| compound | system | functional | remark | E_seg vs. substitutional solute in bulk RhAl (E_seg < 0: segregation favored) [eV] |
|---|---|---|---|---|
| P_Al at the Σ5 (310)[001] STGB of CsCl-type RhAl | most open Al substitutional site, solute coverage 1/0.84 nm⁻² | DFT (r2SCAN) | not checked against measurements | -0.89 |